First-principles data

adatom of titanium on the C54 TiSi2(111) surface that ends in a plane of silicon, ideal cut, with a the shortest axis and c the longest / r²SCAN (remark: not checked against measurements; a lower path may exist; uses lower magnetic states in which it wasn't relaxed; another, rearranged cut of this plane is lower; the path runs obliquely to this direction) / jump attempt frequency along [-110] in Vineyard's harmonic transition state theory 13 THz / ν_imag at the saddle point (magnitude), along [-110] 2.3 THz
vacancy on the bcc Mo(321) surface, without surface reconstruction / r²SCAN (remark: not checked against measurements; a lower path may exist) / Vineyard attempt frequency across [-111] 150 THz / abs(ν‡), imaginary mode at the transition state, across [-111] 1.3 THz
Y adatom on Al-terminated D019 Al3Y(10-11), unreconstructed, termination with the lowest surface energy / r²SCAN (remark: not checked against measurements; its lowest form is Y on Al's site plus Al adatom; uses lower magnetic states in which it wasn't relaxed; this ideal face wouldn't be stable in equilibrium) / jump attempt frequency along [010] in Vineyard's harmonic transition state theory 6.8 THz / ν_imag at the saddle point (magnitude), along [010] 1.0 THz
adatom of silicon on the MnP-type RhSi(010) surface terminated by both Rh and Si atoms, without surface reconstruction / r²SCAN (remark: not checked against measurements) / jump attempt frequency along [100] in Vineyard's harmonic transition state theory 2.3 THz / ν_imag at the saddle point (magnitude), along [100] 3.0 THz
the Al vacancy on Al-terminated D022 Al3V(101), ideal cut, lowest-energy termination / r²SCAN (remark: not checked against measurements; a lower form of the defect may exist; uses lower magnetic states in which it wasn't relaxed; this ideal face wouldn't be stable in equilibrium) / Vineyard attempt frequency across [010] 21 THz / abs(ν‡), imaginary mode at the transition state, across [010] 3.1 THz
Pd monovacancy on the Pd termination of Fe2P-type Pd2Si(10-11), unreconstructed, termination with the lowest surface energy / r²SCAN (remark: not checked against measurements; the vibrations may not be converged with the k-points; a lower path may exist; the crystal distorts easily, so it may depend on the cell; may be far off, as the crystal is nearly unstable; the path runs obliquely to this direction) / Vineyard attempt frequency across [010] 71 THz